Crystal, Space group, Method, Result, experiment
orthorhombic NaWSbO6, Imma, r²SCAN shifted to the HSE06 gap, zero-frequency electronic refractive index 1.95; ε_inf 3.80; refractive index n (λ = 589 nm) 2.02; zero-frequency electronic birefringence Δn(0) 0.096; Δn at 589 nm 0.118; Abbe value 20, -
monoclinic LaBS3O12, C2/c, r²SCAN shifted to the HSE06 gap, zero-frequency electronic refractive index 1.57; ε_inf 2.47; refractive index n (λ = 589 nm) 1.58; zero-frequency electronic birefringence Δn(0) 0.023; Δn at 589 nm 0.024; Abbe value 88, -
monoclinic CsBaMnS4, P21/m, r²SCAN+rVV10 shifted to the HSE06 gap, zero-frequency electronic refractive index 2.52; ε_inf 6.36; refractive index n (λ = 589 nm) 2.36; zero-frequency electronic birefringence Δn(0) 0.260; Δn at 589 nm 0.117; photon energy hν at the 1 per micron onset of direct absorption 1.38 eV, -
trigonal KLaMo2O8, P-3m1, r²SCAN shifted to the HSE06 gap, zero-frequency electronic refractive index 1.79; ε_inf 3.21; refractive index n (λ = 589 nm) 1.83; zero-frequency electronic birefringence Δn(0) 0.051; Δn at 589 nm 0.052; Abbe value 30, -
tetragonal Gd2O2(SeO4), I-42m, r²SCAN shifted to the HSE06 gap, zero-frequency electronic refractive index 1.88; ε_inf 3.55; refractive index n (λ = 589 nm) 1.91; zero-frequency electronic birefringence Δn(0) 0.020; Δn at 589 nm 0.022; Abbe value 46, -
rhombohedral Tl4Tb3TmS8, R-3m, r²SCAN+rVV10 shifted to the HSE06 gap, zero-frequency electronic refractive index 2.59; ε_inf 6.69; refractive index n (λ = 589 nm) 2.76; zero-frequency electronic birefringence Δn(0) 0.077; Δn at 589 nm 0.096; photon energy hν at the 1 per micron onset of direct absorption 3.23 eV, -
monoclinic Fr2VSeS2, C2/m, r²SCAN+rVV10 shifted to the HSE06 gap, zero-frequency electronic refractive index 2.12; ε_inf 4.49; refractive index n (λ = 589 nm) 2.29; zero-frequency electronic birefringence Δn(0) 0.291; Δn at 589 nm 0.453; photon energy hν at the 1 per micron onset of direct absorption 2.19 eV, -
monoclinic BiScCl6, C2, r²SCAN shifted to the HSE06 gap+SOC, zero-frequency electronic refractive index 1.97; ε_inf 3.88; refractive index n (λ = 589 nm) 2.04; zero-frequency electronic birefringence Δn(0) 0.094; Δn at 589 nm 0.111; Abbe value 18, -
C20H20N4, P-1, r²SCAN+rVV10 shifted to the HSE06 gap, zero-frequency electronic refractive index 1.77; ε_inf 3.12; refractive index n (λ = 589 nm) 1.81; zero-frequency electronic birefringence Δn(0) 0.428; Δn at 589 nm 0.484; Abbe value 24, -
Li2MgMnF6, R3, r²SCAN+U shifted to the HSE06 gap, zero-frequency electronic refractive index 1.42; ε_inf 2.02; refractive index n (λ = 589 nm) 1.43; zero-frequency electronic birefringence Δn(0) 0.004; Δn at 589 nm 0.004; Abbe value 100, -
monoclinic ordered AgInTe1.5S0.5, C2, r²SCAN+rVV10 shifted to the HSE06 gap, zero-frequency electronic refractive index 2.90; ε_inf 8.44; refractive index n (λ = 589 nm) 3.34; zero-frequency electronic birefringence Δn(0) 0.025; Δn at 589 nm 0.061; photon energy hν at the 1 per micron onset of direct absorption 1.18 eV, -
monoclinic ZnCoF5, P21/c, r²SCAN+U shifted to the HSE06 gap, zero-frequency electronic refractive index 1.61; ε_inf 2.59; refractive index n (λ = 589 nm) 1.64; zero-frequency electronic birefringence Δn(0) 0.095; Δn at 589 nm 0.110; Abbe value 26, -
trigonal K2SnAs2S6, P-3, r²SCAN+rVV10 shifted to the HSE06 gap, zero-frequency electronic refractive index 2.43; ε_inf 5.91; refractive index n (λ = 589 nm) 2.73; zero-frequency electronic birefringence Δn(0) 0.329; Δn at 589 nm 0.557; photon energy hν at the 1 per micron onset of direct absorption 2.22 eV, -
monoclinic MgH2Cl2, C2/m, r²SCAN+rVV10 shifted to the HSE06 gap, zero-frequency electronic refractive index 1.58; ε_inf 2.48; refractive index n (λ = 589 nm) 1.59; zero-frequency electronic birefringence Δn(0) 0.045; Δn at 589 nm 0.047; Abbe value 53, -
rhombohedral GdSb5O12, R-3m, r²SCAN shifted to the HSE06 gap, zero-frequency electronic refractive index 1.99; ε_inf 3.95; refractive index n (λ = 589 nm) 2.03; zero-frequency electronic birefringence Δn(0) 0.005; Δn at 589 nm 0.002; Abbe value 32, -
triclinic Mn3OF5, P-1, r²SCAN+U shifted to the HSE06 gap, zero-frequency electronic refractive index 1.96; ε_inf 3.83; refractive index n (λ = 589 nm) 2.24; zero-frequency electronic birefringence Δn(0) 0.627; Δn at 589 nm 2.504; photon energy hν at the 1 per micron onset of direct absorption 1.77 eV, -
monoclinic Ag3Rh2NpS6, C2/m, r²SCAN shifted to the HSE06 gap, zero-frequency electronic refractive index 3.86; ε_inf 14.9; refractive index n (λ = 589 nm) 3.73; zero-frequency electronic birefringence Δn(0) 0.464; Δn at 589 nm 0.334; photon energy hν at the 1 per micron onset of direct absorption 1.13 eV, -
Ba2BiScO5, Cmc21, r²SCAN shifted to the HSE06 gap, zero-frequency electronic refractive index 2.14; ε_inf 4.57; refractive index n (λ = 589 nm) 2.21; zero-frequency electronic birefringence Δn(0) 0.081; Δn at 589 nm 0.089; Abbe value 20, -
monoclinic zinc metasilicate pyroxene, -, r²SCAN shifted to the HSE06 gap, zero-frequency electronic refractive index 1.69; ε_inf 2.86; refractive index n (λ = 589 nm) 1.71; zero-frequency electronic birefringence Δn(0) 0.041; Δn at 589 nm 0.043; Abbe value 67, ZnSiO3 (amorphous): refractive index 1.65 (at 589 nm)
hexagonal NaBaSb, P-62m, r²SCAN+rVV10 shifted to the HSE06 gap, zero-frequency electronic refractive index 2.88; ε_inf 8.30; refractive index n (λ = 589 nm) 3.66; zero-frequency electronic birefringence Δn(0) 0.022; Δn at 589 nm 0.436; photon energy hν at the 1 per micron onset of direct absorption 1.44 eV, -
rhombohedral MgPtSc2O6, R-3, r²SCAN shifted to the HSE06 gap, zero-frequency electronic refractive index 2.13; ε_inf 4.55; refractive index n (λ = 589 nm) 2.19; zero-frequency electronic birefringence Δn(0) 0.052; Δn at 589 nm 0.066; Abbe value 26, -
NaOH·H2O, Pbca, r²SCAN+rVV10 shifted to the HSE06 gap, zero-frequency electronic refractive index 1.47; ε_inf 2.16; refractive index n (λ = 589 nm) 1.48; zero-frequency electronic birefringence Δn(0) 0.037; Δn at 589 nm 0.040; Abbe value 65, -
triclinic C14H12ClN5, P-1, r²SCAN+rVV10 shifted to the HSE06 gap, zero-frequency electronic refractive index 1.81; ε_inf 3.28; refractive index n (λ = 589 nm) 1.87; zero-frequency electronic birefringence Δn(0) 0.171; Δn at 589 nm 0.188; Abbe value 20, -
La2NpN4, Pbam, r²SCAN shifted to the HSE06 gap, zero-frequency electronic refractive index 2.80; ε_inf 7.82; refractive index n (λ = 589 nm) 3.03; zero-frequency electronic birefringence Δn(0) 0.060; Δn at 589 nm 0.106; photon energy hν at the 1 per micron onset of direct absorption 2.73 eV, -